r²SCAN run on BaSrPdPt (space group Amm2) finished: avg. Bader charge (Ba) = 1.15 e, avg. Bader charge (Sr) = 1.34 e, avg. Bader charge (Pd) = -1.07 e, avg. Bader charge (Pt) = -1.43 e
r²SCAN+rVV10 run on Rb2SeI2Cl4 (space group I4/m) finished: ab-plane effective electron mass = 0.72 mₑ, electron effective mass along c = 0.19 mₑ
r²SCAN+rVV10 shifted to the HSE06 gap run on Tl4HfS4 (space group P-1) finished: calculated absorption onset energy minus bandgap = 0.26 eV, photon energy hν at the 10 per micron onset of direct absorption = 2.70 eV, direct optical absorption coefficient α at λ = 589 nm = 0.00 per μm, ideal PCE at 0.5 μm absorber thickness (direct transitions only) = 14.3 %
r²SCAN+U run on K3UO4 (space group P2/c) finished: electron DOS effective mass = 14 mₑ, N_C (300 K) = 1.3e+21 per cm³, energy offset of the next same-spin conduction band = 0.16 eV, hole DOS effective mass = 35 mₑ, effective density of states at the valence band edge at 300 K = 5.3e+21 per cm³, energy separation to the next valence band of the same spin = 1.31 eV
r²SCAN run on Cs7Au4F (space group C2/m) finished: average atomic basin volume of cesium from Bader analysis = 43.4 Å³, average atomic basin volume of gold from Bader analysis = 51.0 Å³, average atomic basin volume of fluorine from Bader analysis = 21.4 Å³
r²SCAN+U run on Ni2CoSbO6 (space group P1) finished: volume per atom = 10.4 Å3/atom
r²SCAN+rVV10 run on Na2TlPuCl6 (space group R3) finished: calculated E_g = 1.13 eV
HSE run on 24R-silicon carbide (space group R3m) finished: calculated minimum direct energy gap = 3.81 eV, calculated band gap with SOC = 2.60 eV [experiment: band gap 2.73 eV (24R, 8 K, exciton energy gap); SiC (cubic, F-43m): smallest direct gap 6.0 eV (300 K)]
r²SCAN+U run on LiZn2V3O8 (space group C2/c) finished: average atomic basin volume of lithium from Bader analysis = 2.8 Å³, average atomic basin volume of zinc from Bader analysis = 10.5 Å³, average atomic basin volume of vanadium from Bader analysis = 7.1 Å³, average atomic basin volume of oxygen from Bader analysis = 12.2 Å³
r²SCAN+rVV10 run on Na7USe6 (space group R3) finished: modulus of the U atomic spin moment with SO coupling = 1.21 μB
r²SCAN run on Zr2RhAs (space group Amm2) finished: resistivity–mean free path product along the worst axis = 27.7 ×10⁻¹⁶ Ω m²
r²SCAN run on MgW2Ir3 (space group P4/mmm) finished: electron occupation of the 5d subshell per tungsten atom = 4.9, occupied W 5d band centre relative to E_F = -3.28 eV, electron occupation of the 5d subshell per iridium atom = 8.0, occupied Ir 5d band centre relative to E_F = -3.29 eV
r²SCAN run on Eu2MnH6 (space group Fm-3m) finished: electron DOS effective mass = 9.3 mₑ, N_C (300 K) = 7.2e+20 per cm³, energy offset of the next same-spin conduction band = 0.69 eV, effective mass (holes) = 31 mₑ, hole DOS effective mass = 42 mₑ, effective density of states at the valence band edge at 300 K = 6.8e+21 per cm³
r²SCAN run on ScCuAu4Al2 (space group R-3m) finished: electronic DOS at the Fermi energy = 0.37 per eV per atom
r²SCAN+rVV10 run on SrAuBi3 (space group Pmn21) finished: imaginary dielectric function ε_2 (interband only) at 3 eV = 13, imaginary dielectric function ε_2 (interband only) at 5 eV = 6.1
r²SCAN+SOC run on Co4Ni3Pt (space group Pmma) finished: anisotropy constant K = 1.73 MJ/m³, MCA energy = 0.14 meV per magnetic atom, anisotropy field B_a = 3.3 T, κ (magnetic hardness) = 1.12, theoretical maximum energy product = 346 kJ/m³, spin magnetization = 1.32 T
r²SCAN run on Ca2RhPd3Sb4 (space group P-4m2) finished: imaginary dielectric function ε_2 (interband only) at 3 eV = 8.2, imaginary dielectric function ε_2 (interband only) at 5 eV = 7.6
r²SCAN run on CaPt2GaSi (space group P4/nmm) (remark: metallic, and in good metals electrons carry most of the heat) finished: B/G = 6.83, longitudinal wave velocity = 3.93 km/s, transverse sound velocity = 1.38 km/s, Debye-averaged speed of sound = 1.56 km/s, Debye characteristic temperature = 178 K, theoretical minimum κ_L = 0.54 W/m·K
r²SCAN run on HfNiAuAl (space group P-3m1) finished: volume per atom = 16.2 Å3/atom
r²SCAN run on Ag5Au6Ga (space group Cmmm) finished: electronic DOS at the Fermi energy = 0.30 per eV per atom
r²SCAN run on Tb3Co3Ga (space group Cmcm) finished: avg. Bader charge (Tb) = 1.30 e, avg. Bader charge (Co) = -1.07 e, avg. Bader charge (Ga) = -0.69 e
r²SCAN run on Zr6GaSb2 (space group P-62m) finished: formation energy = -0.74 eV atom⁻¹
r²SCAN run on Cu2Au8Al3 (space group Cmmm) finished: plasma energy = 6.40 eV, Fermi velocity v_F (rms) = 9.31 ×10⁵ m/s, interconnect figure of merit ρλ = 11.8 ×10⁻¹⁶ Ω m², smallest intraband plasma frequency = 5.13 eV, largest principal value of ω_p = 7.43 eV, resistivity scaling figure of merit ρλ for the best axis = 9.29 ×10⁻¹⁶ Ω m²
r²SCAN run on Ba4ZnTiTa2O12 (space group I41/amd) finished: magnitude of the Zn quadrupole coupling constant = 9.98 MHz, highest-frequency Zn NQR line = 2.99 MHz, V_zz at the Ti nucleus = -2.62 ×10²¹ V/m², EFG asymmetry parameter η at the Ti site = 0.00, magnitude of the Ti quadrupole coupling constant = 15.7 MHz, highest-frequency Ti NQR line = 3.35 MHz